First-principles data

Formula & System & Theory & Remark & Smallest bond length between Mo of the adsorbate and B of the surface [Å] & Shortest bond from adsorbate Mo to surface Mo [Å] & Smallest bond length between Cl of the adsorbate and B of the surface [Å] & Maximum Mo-Cl bond length within the adsorbate [Å] \\
\hline
B-precovered Mo(110) (23.2 B per nm²) with adsorbed MoCl4 & simulation cell of 1.12 nm² in the surface plane & rev-vdW-DF2 & an adsorbed state may be short-lived & 2.32 & 3.13 & 1.87 & 2.58 \\